DFT results

[HSE06 hybrid DFT] Mg2InSbO6 (space group R3): onset of strong absorption (10 per μm) = 5.189 eV, reflectance at 589 nm = 8.425 %, refractive index at 589 nm = 1.818, extinction coefficient at 589 nm = 0.000, refractive index at 193 nm = 2.060, extinction coefficient at 193 nm = 0.325
[PBEsol+DMFT] CaFe₂Si₂ (space group I4/mmm), ε = -3% along [001], all other strain components zero: calculated band gap = 0.00 eV
[PET-MAD-S 1.6 (machine-learned potential)] Nb₃FeCu (space group Fmmm), ε_biax = -2.25% in the (001) plane: energy relative to the unstrained cell = 10.77 meV/atom, mean in-plane stress, positive in tension = -4.750 GPa
[r2SCAN meta-GGA] CuAgGeS₃ (space group Cm): formation energy = -0.36 eV per atom
[HSE06 hybrid DFT] MnPt4Zn3 (space group Pmmm): net magnetic moment = 0.60 μB per atom
[r2SCAN meta-GGA] Nb₂Ag (space group Fmmm), using the Mo₂Ag cell parameters: calculated band gap = 0.00 eV
[r2SCAN meta-GGA] LaMn₂Si₂N (space group Cmmm): calculated band gap = 0.00 eV
[HSE06 hybrid DFT] CaZn₂O₃ (space group Immm), 5 GPa: calculated band gap = 3.05 eV
[mBEEF] LaY2RhPd2Sn3 (space group Amm2): formation energy = -1.07 eV per atom
[MACE-MPA-0 (machine-learned potential)] Ir₂PbGa₂ (space group P6₃/mmc): bulk modulus = 111 GPa
[DFT (PBEsol)] Pd₃Ag₂Pb (space group Cmmm): bulk modulus = 142 GPa
[SOGGA11] W₅Cu (space group C2/m): calculated band gap = 0.00 eV
[PET-OMat-S (machine-learned potential)] MgCePd₂P₂ (space group P-3m1) (remark: without LO-TO splitting): highest zone-center phonon frequency = 283 cm⁻¹
[HISS] FeCoSi (space group Pnma), 10 GPa (remark: doubtful: the cells may be in different spin or electronic states, so their differences needn't come from the stated change): density of states within about 0.4 eV of the Fermi level = 0.234 states/eV per atom, spin polarisation near the Fermi level = -7.26 %, largest spin moment on one atom = 2.541 μB
[PBEsol+SOC] TiFeNi2 (space group I4/mmm), on the lattice of TiFePt2 (remark: doubtful): density of states within about 0.2 eV of the Fermi level = 0.956 states/eV per atom, largest spin moment on one atom = 2.594 μB, largest orbital moment on one atom, in size = 0.083 μB
[rVV10] Pb₃GeSe₄ (space group C2/m): bulk modulus = 27 GPa